{"formula": "amorphous ternary oxide containing indium and gallium in a mole ratio of 1 to 1", "case": "H atom (neighbours Ga at 1.74 Å (which has 3 O), Ga at 1.76 Å (3 O); nearest O at 2.65 and 2.70 Å) at an O vacancy holding one H (charge +1; as H on metal; the missing O was bonded to 1 In and 2 Ga; nearest metals Ga at 1.9 Å, Ga at 1.9 Å, In at 2.4 Å, In at 3.4 Å and Ga at 3.5 Å)", "xc": "LAK on r²SCAN geometries", "remark": "such values missed their lab check, which had only other elements; a learned potential made the glass; the sign means little, as η is near 1", "²H quadrupole coupling C_Q (eQV_zz/h) [MHz]": 0.047, "electric field gradient asymmetry parameter": 0.90}
{"formula": "O vacancy with added H and OH near the interface of SiO2 on the polar faces of 4H-SiC", "case": "0.9 Å into the amorphous SiO2 from interface 1, the Si face (0001) of 4H-SiC against SiO2", "xc": "HSE06", "remark": "one site in one model; shallow levels aren't counted; a lower structure may be missing", "lowest-formation-energy charge state with the Fermi level at the valence band edge of 4H-SiC [e]": 2, "lowest-formation-energy charge state at the 4H-SiC conduction band minimum [e]": 0.00}
{"formula": "a-InGaZnO (In:Ga:Zn = 2:3:1)", "case": "Ga atom (bonded to 5 O; 3.50 Å from the defect) at interstitial H (charge -1; as H on metal; nearest metals Ga at 1.6 Å, In at 1.9 Å, Ga at 2.9 Å, In at 3.3 Å and Ga at 3.4 Å)", "xc": "LAK on r²SCAN geometries", "remark": "such values missed their lab check; a learned potential made the glass; usually not the lowest form at this charge; includes a lasting rearrangement of the glass", "nuclear quadrupole coupling constant C_Q of ⁷¹Ga [MHz]": -30.7}
{"formula": "reaction of HF(aq) with the low-k SiOCH model cluster Si(OH)3-CH3 that cleaves the Si–C bond", "case": "2 extra explicit H2O, [etchant] = 1 M, associative pathway", "xc": "ωB97M-V/C-PCM//B3LYP-D4", "remark": "this method missed its lab check", "Gibbs energy of activation at 25 °C taken as the largest increase from the reactants or any preceding minimum [kJ/mol]": 172.3, "log10 of the reaction rate per bond in 1/s from the Eyring equation at 25 °C with 1 M etchant": -17.4}
{"formula": "PF3 on P-precovered (6.2 P/nm²) Ru/Si-terminated CsCl-type RuSi(110)", "case": "simulation cell of 0.97 nm² in the surface plane", "xc": "rev-vdW-DF2", "shortest P-Ru distance (adsorbate P, surface Ru) [angstrom]": 2.23, "minimum P-P bond length between adsorbate and surface [angstrom]": 2.80, "F-P bond length of the adsorbed species [angstrom]": 1.58}
{"formula": "gaseous Sc(NH2)(OiPr)2", "case": "name: amidodiisopropoxoscandium", "xc": "B2GP-PLYP-D3(BJ)//ωB97X-D3(BJ)", "remark": "not checked against measurements", "vertical ionization potential [eV]": 8.76, "adiabatic ionisation energy [eV]": 8.09, "adiabatic electron affinity (EA_a) [eV]": 0.21, "VDE (anion) [eV]": 0.42}
{"formula": "a-InGaZnO4 model prepared by cooling at 270 K/ps", "case": "Ga atom (bonded to 5 O; to 4 O without the defect; 3.98 Å from the defect) at an O vacancy with one H 3.5 Å away (charge -1; as H on metal; the missing O was bonded to 1 In and 3 Zn; the metals nearest to the vacant site are In at 1.6 Å, In at 1.8 Å, Zn at 2.0 Å, Zn at 3.6 Å and In at 3.9 Å)", "xc": "HSE06 on r²SCAN geometries", "remark": "such values missed their lab check; a learned potential made the glass; metals trap two of the electrons, and in HSE06 such forms are almost never as stable as charge +1; includes a lasting rearrangement of the glass; the sign means little, as η is near 1", "nuclear quadrupole coupling constant C_Q of ⁷¹Ga [MHz]": 20.3}
{"formula": "acid hydrolysis of the Si–H bond in Si(OH)3-H by aqueous H3O⁺", "case": "3 extra explicit H2O, [etchant] = 1 M, associative pathway", "xc": "DLPNO-CCSD(T)/CBS//B3LYP-D4 plus ωB97M-V/SMD solvation", "remark": "this method missed its lab check; in ωB97M-V/SMD it lies below a neighboring minimum, so is no barrier from that side; a structure keeps a stray imaginary mode; probably too high, as the hydronium must stay beside the bond", "Gibbs free energy of the second transition state (H transfer) relative to the separated reactants at 25 °C [kJ/mol]": 70.1}
{"formula": "bare Ti(0001) surface", "case": "S atom (in C2H5S; bonded to C, and to 4 Ti of the surface) of reacted EtSH (split into C2H5S (on Ti) and H (on Ti)), adsorbed at a surface density of 0.84 × 10¹⁴ per cm²", "xc": "PBEsol ΔSCF on r²SCAN+rVV10 geometries", "remark": "its lab check passed, but had no case like this; other products may be lower", "S 2p3/2 binding energy (referenced to the Fermi level, calibrated to one measured line) [eV]": 162.80}
{"formula": "interstitial-type O defect near the boundary of non-crystalline Al2O3 on non-crystalline InGa3Zn2O8", "case": "a-InGa3Zn2O8, 4.4 Å from interface 1, bonding 1 In + 2 O (charge +2) / 1 Ga + 1 In + 1 Zn (charge -2)", "xc": "HSE06", "remark": "one site in one model; the defect moves or rebonds away from this site; its depth differs with its charge; this method missed its lab check", "Fermi level above the amorphous InGa3Zn2O8 VBM at which charge states 0 and -2 have equal formation energy [eV]": 1.65, "E_CBM(a-InGa3Zn2O8) − ε(0/-2) [eV]": 1.21, "Fermi level above the amorphous Al2O3 VBM at which charge states 0 and -2 have equal formation energy [eV]": 1.42, "E_CBM(a-Al2O3) − ε(0/-2) [eV]": 4.02}
{"formula": "pristine Ru(0001)", "case": "band of the C-H stretch of CH3 bonded to N (the 3rd highest in wavenumber of 4 such; 3 modes per cell) at the reacting site after the step Ti(NMe2)4 → Ti(NMe2)3* + NMe2*, lateral cell size 1.0 nm²", "xc": "rev-vdW-DF2", "remark": "not checked against measurements; the product may have lower forms", "out-of-plane IR intensity per cell [km/mol]": 0.1}
{"formula": "a-SiO2 with 2.1 OSiMe3/nm² and 2.1 OH/nm²", "case": "C atom (in C5H8O2; bonded to 3 H and C; one of 2 alike) of reacted acetylacetone (enol) (turned into C6H11O2 (with CH3 from the slab, on Si)), adsorbed at a surface density of 0.69 × 10¹⁴ per cm²", "xc": "PBEsol ΔSCF on r²SCAN+rVV10 geometries", "remark": "its lab check passed, but had no case like this; one small patch, and a learned potential made the glass; the surface is metastable, as it has a lower form; other products may be lower", "C 1s BE (vs. E_vac of the adsorbate-free surface, one-point calibration to experiment) [eV]": 289.43}
{"formula": "a-InGaZnO (In:Ga:Zn = 10:1:1)", "case": "O atom (bonded to 3 In and 1 Ga; 3.67 Å from the defect) at two interstitial H from a split H2 (charge 0; as one H on metal and a hydroxyl; the metals nearest to either H are In at 1.9 Å, In at 2.0 Å, In at 2.5 Å, In at 2.6 Å and In at 2.7 Å)", "xc": "r²SCAN", "remark": "such values missed their lab check; a learned potential made the glass", "oxygen-17 quadrupolar coupling C_Q [MHz]": -2.01, "electric field gradient asymmetry parameter": 0.65}
{"formula": "one Cs atom on substrate-free monolayer 1H-MoSe2 with a Mo-centred vacancy including three of its first-shell Se atoms (cut from the top face)", "case": "as adsorbed, incident from above, supercell with 77 atoms in the sheet", "xc": "HSE06+rVV10 on r²SCAN+rVV10 geometries", "highest occupied level relative to vacuum on the atom side [eV]": -4.74, "lowest unoccupied level relative to vacuum on the atom side [eV]": -3.73}
{"formula": "wurtzite GaN", "sg": "P63mc", "case": "Mn on Ga's site next to interstitial N, charge -1, spin 2, about Cs symmetry, nucleus: Ga with 4 N at 1.91 to 1.97 Å, 3.26 Å from the atom with the most spin", "xc": "DD-PBE0 on HSE06 geometries", "CQ(⁶⁹Ga) [MHz]": -14.6, "net unpaired spin inside the atomic Voronoi polyhedron [electrons]": 0.007}
{"formula": "Ti(CH3)Cl3(ads) on Al3Ti(110) with Al termination and a precoverage of 17.1 Al/nm²", "case": "simulation cell of 1.4 nm² in the surface plane", "xc": "rev-vdW-DF2", "Ti-C bond length of the adsorbed species [angstrom]": 2.05, "C-H bond length of the adsorbed species [angstrom]": 1.10, "longest titanium-chlorine bond length in the adsorbate [angstrom]": 2.22}